Calculated properties

formula; symmetry; system; method; remark; result
bilayer of α-In2Se3-type In2S3 (fourfold side up) on α-In2Se3-type In2S3 (fourfold side down) in AbBcA AcBbA stacking; -; P⊥ = 2 GPa, sites bottom → top, anions uppercase; optB86b-vdW; "not checked against measurements; a layer's own planes slip at some shifts, so it may keep its form only by symmetry"; "energy (enthalpy) relative to AbBcA BaCcB stacking 225.88 meV per unit cell; vertical distance between the nearest atomic planes of adjacent layers 3.376 Å"
germanium (Ge); Fd-3m; In substituting for Ge at an undissociated screw dislocation, Burgers vector 1/2⟨110⟩, line along ⟨110⟩, core structure: glide set, reconstructed with a double period, one defect per 16.1 Å of line; DFT (r2SCAN); "this method missed its lab check in Si; the clean core has a lower form, which was corrected for"; "segregation energy to the dislocation with EF at VBM + 0.05 eV, sign chosen so that positive means attraction 0.37 eV; segregation energy to the dislocation with EF at VBM + 0.15 eV, sign chosen so that positive means attraction 0.37 eV"
first intermediate in the aqueous cleavage of the Ge-O bond of Ge(OH)3-OGe(OH)3 (a cluster model of GeO2) by F⁻; -; "4 further explicit waters, etchant at 1 mol/L, associative path; at this point: adduct"; ωB97M-V/SMD//B3LYP-D4; -; "Wiberg bond order (WBO) of the germanium–oxygen bond to the leaving group 0.61; IAO-derived charge of the germanium center 1.76 e; IAO charge on the leaving O -0.97 e; WBI of the newly formed Ge–F bond 0.46"
wurtzite GaN; P63mc; Si on Ga's site next to interstitial N, charge +1, spin 1/2, about Cs symmetry, nucleus: Ga with 4 N at 1.96 Å, 2.9 Å from the atom with the most spin; hybrid DFT (HSE06); -; "net spin within the atom's Voronoi cell 0.002 electrons; integrated s spin density inside the atomic PAW sphere -0.001 electrons; atomic p spin population ρp (PAW sphere) -0.001 electrons; d contribution to the site's PAW-sphere spin magnetisation 0.001 electrons"
clean Ir(111); -; "band of the rock of CH3 bonded to N (the 3rd highest in wavenumber of 3 such; one mode per cell) at the reacting site before the step NMe2* + H* → HNMe2 (earlier: HNMe2 dissociates at a bond to H), cell area 1.0 nm²"; rev-vdW-DF2; such values missed their lab check in r2SCAN+rVV10; band position (harmonic approximation) 1043 cm⁻¹
amorphous indium-gallium oxide (1:5 In:Ga); -; "Ga atom (bonded to 5 O; 3.20 Å from the defect) at interstitial H (charge -1; as H on metal; nearest metals Ga at 1.6 Å, Ga at 1.7 Å, Ga at 2.7 Å, Ga at 3.1 Å and Ga at 3.1 Å)"; DFT (r2SCAN); "not checked against measurements; a learned potential made the glass; usually not the lowest form at this charge; without the cell's charged background, about 0.2 eV higher per unit of positive charge; with the core hole its sign may differ"; "initial-state Ga 1s binding energy relative to the average for gallium in the defect-free film -0.32 eV; Ga 1s BE shift (initial state only, same atom, defective minus pristine) 0.00 eV"
zinc(II) oxide (ZnO); -; N_O–Na_Zn, energetically preferred configuration in each charge state; hybrid DFT (HSE06); not checked against measurements; "algebraically smallest eigenvalue of Pij, the elastic dipole tensor, in the -1 charge state with EF at the valence-band edge (positive if the crystal expands) 4.8 eV; middle of the three eigenvalues of the elastic dipole P, charge state q = -1, Fermi level pinned at the VBM, P > 0 for expansion 6.8 eV; highest principal component of the elastic dipole tensor, P_max (charge state -1, Fermi level at the valence band maximum, positive for expansion of the host) 6.8 eV"
amorphous gallium-zinc oxide (1:2 Ga:Zn); -; O atom (neighbours Ga at 1.80 Å (which has 4 O), Zn at 2.02 Å (4 O), Zn at 2.02 Å (5 O)), non-defective cell, melt-quench realization 2, spectrum broadened by 1 eV, photon energies calibrated using the experimental ZnO peak; r2SCAN with half a core hole; "not checked against measurements; a learned potential made the glass"; "peak absorption cross section at the oxygen K edge (1st peak out of 3) 1.26 Mb; O K-edge XAS intensity at the top of peak 2 of 3 (as a cross section) 1.29 Mb; O K-edge absorption cross section at the 3rd of 3 peaks 0.53 Mb"
one zinc atom adsorbed on the bare (001) face of β-phase Mo2N; -; -; r2SCAN+rVV10; "this method missed its lab check on barriers; the slab's magnetism may be an artefact"; "surface migration energy by the hopping mechanism, easiest direction 0.866 eV; hopping diffusion barrier E_hop along the next-easiest direction after the easiest 0.904 eV"
4H-silicon carbide; -; B_Si–Be_Si, energetically preferred configuration in each charge state; hybrid DFT (HSE06); not checked against measurements; "V_rel (q = 0) -5.8 Å³; rate of change of formation energy with (001) in-plane biaxial tensile strain at charge 0 202 meV/%; rate of change of the formation energy with uniaxial-stress tensile strain along [100], q = 0, lowest value over orientations 29 meV/%; rate of change of the formation energy with uniaxial-stress tensile strain along [100], q = 0, highest value over orientations 126 meV/%"
hydroxylated MgO(111), with 13.1 bridging OH per nm², after replacing 9.8 OH per nm² by F; -; reaction OH(surface) + HF(g) → F(surface) + H2O(g), 0.92 nm² cell; RPBE//r2SCAN+rVV10; not checked against measurements; "mean differential reaction energy over the range from zero to this coverage -0.86 eV; mean reaction energy between 6.6 nm⁻² and this coverage -0.69 eV"
planar-constrained hexagonal h-AlN with 16.7% of the cations replaced by Mg and 16.7% by Zr; -; lattice-matched in plane to wurtzite (0001), biaxially strained by -2%, one SQS supercell (Al32Mg8Zr8N48); r2SCAN+rVV10; -; "effective coordination number of aluminum 3.3; average bond length of Al 1.804 Å; effective coordination number of magnesium 3.5; average bond length of Mg 1.946 Å; effective coordination number of zirconium 4.0; average bond length of Zr 2.015 Å"
B diffusion along the coincidence interface of Rh(111) with TiN(001); -; surface cell ratio 16:11, misorientation 4.3°, ε1 = 2.4% and ε2 = -0.8% in TiN; DFT (PBEsol); "the same calculation in r2SCAN missed its lab check; an idealized interface"; "Q = E_f + Em along [-101] (E_f = 0 if no defect must form) 2.11 eV; Q = E_f + Em along [1-21] (E_f = 0 if no defect must form) 2.11 eV; minimum activation energy over directions, referenced to bulk diffusion -0.20 eV; ΔQ + E_seg for the direction of lowest activation energy, with ΔQ = Qgb − Q_bulk -1.43 eV"
AlCl3 on the Al/Rh-terminated RhAl(110) surface at an initial Rh adatom coverage of 15.8 nm⁻²; -; surface cell area 1.01 nm²; r2SCAN+rVV10//rev-vdW-DF2; "the same calculation in rev-vdW-DF2 missed its lab check on clean surfaces; an adsorbed state may be short-lived"; E_ads (negative if bound) -2.88 eV
aqueous cleavage of the Ge-H bond of GeH2(GeH3)-H (a cluster model of germanium) by acid hydrolysis with H3O⁺; -; extra explicit H2O: 3, etchant: 1 mol/L, pathway: direct, no adduct; ωB97M-V/SMD//B3LYP-D4; this method missed its lab check; "complexation free energy at 25 °C (reactant complex minus separated reactants) 30.6 kJ mol⁻¹; activation free energy ΔG‡ for Ge–H scission with Ge–O bond formation and 2 H transfers at 25 °C (referenced to infinitely separated reactants) 144.1 kJ mol⁻¹; relative Gibbs energy of the post-reaction complex (25 °C, separated reactants as zero) 28.4 kJ mol⁻¹"
CH3CHCHC* → CH3CCHC* + H* on Al/Cu-terminated θ-CuAl2(101); -; -; rev-vdW-DF2; "this method missed its lab check; the surface itself rearranges"; activation energy from the adsorbed reactant 1.06 eV
Pt(CH3)2(CO)2* on Pt(111); -; -; detailed balance with unit sticking on optB88-vdW//rev-vdW-DF2; the same calculation in rev-vdW-DF2 missed its lab check on binding energies; "log₁₀ of the desorption rate coefficient in s⁻¹ at 200 °C -10.3; log₁₀ of the desorption rate coefficient in s⁻¹ at 300 °C -5.3; log₁₀ of the desorption rate coefficient in s⁻¹ at 400 °C -1.9"
ScAl; Pm-3m; free-standing 1.85 nm thick (111) film, 19 atomic layers, both faces Al-terminated, 300 K, current along [10-1]; PBEsol on rescaled r2SCAN geometries; not checked against measurements; "ballistic-limit G/W (chemical potential shift Δμ = -0.2 eV) 6.58 G₀/nm; ballistic-limit G/W (chemical potential shift Δμ = -0.1 eV) 6.47 G₀/nm; ballistic-limit G/W (chemical potential shift Δμ = +0.1 eV) 4.72 G₀/nm; ballistic-limit G/W (chemical potential shift Δμ = +0.2 eV) 5.92 G₀/nm"
the gas-phase ligand exchange MoHF5 + SiH4 → MoH2F4 + SiH3F; -; -; CCSD(T)//ωB97X-D3(BJ); "not checked against measurements; a lower saddle may exist; its basis overbinds saddles with such heavy atoms, so the barrier is probably too low"; ΔH‡(298 K) relative to separated reactants on the singlet surface 53.8 kJ mol⁻¹
HfO2(-111) (monoclinic, hydroxylated, 2.3 terminal OH nm⁻² + 2.3 bridging OH nm⁻²); -; "surface O atom (bonded to Hf, and to Hf of the adsorbate; accepting an H bond from O; level with the adsorbate-free surface's top heavy atom) beside the adsorbed product of the step O-Hf(NEtMe)3* + O → O-Hf(NEtMe)2(NMeCHMe)* + OH (earlier: Hf(NEtMe)4 binds at O-H and loses NEtMe as HNEtMe), areal coverage of 0.76 per square nanometer"; r2SCAN+rVV10; the product may have lower forms; "r(O-Hf) 2.06 Å; O–Hf bond length to the adsorbate 1.91 Å; H-bond distance as acceptor, measured to the H on the donor O 1.97 Å"
amorphous indium-zinc oxide (1:5 In:Zn); -; "Zn atom (bonded to 4 O; to 5 O without the defect; 2.31 Å from the defect) at an O vacancy (charge 0; the missing O was bonded to 2 In and 2 Zn; nearest metals Zn at 1.7 Å, In at 1.9 Å, In at 2.3 Å, Zn at 2.3 Å and Zn at 2.9 Å)"; HSE06 on r2SCAN geometries; "such values missed their lab check; a learned potential made the glass; it may ionize in a larger cell"; ⁶⁷Zn NQCC (C_Q) 14.0 MHz
H3PO4 attack on the Si–N bond of Si(SiH3)3–NHSiH3 (SiRN cluster model) in water; -; extra explicit H2O: 3, etchant: 1 mol/L, pathway: direct, no adduct; PBE0-D3(BJ)/SMD//B3LYP-D4; "this method missed its lab check; no saddle was found, so a constrained structure stands in for it"; free-energy barrier from the separated reactants for Si–O bond formation and Si–N bond cleavage at 25 °C 62.0 kJ mol⁻¹
O vacancy near the o-Hf0.5Zr0.5O2(100)/a-Al2O3 interface; -; 2.3 Å into the amorphous Al2O3 from interface 1, at a site bonded to 3 Al, Fermi level at the VBM of orthorhombic Hf0.5Zr0.5O2, against O2 molecules; HISS; "one site in one model; a lower structure may be missing; not checked against measurements"; ΔEf, charge state +2 -2.64 eV
the gas-phase insertion IrH(CO)4 + SiF2 → Ir(SiHF2)(CO)4; -; -; ωB97M-V on a saddle from the learned potential OrbMol-v2; "not checked against measurements; DFT didn't confirm this saddle"; Eel(TS) − ΣE_el(isolated reactants) for the singlet path 175.4 kJ mol⁻¹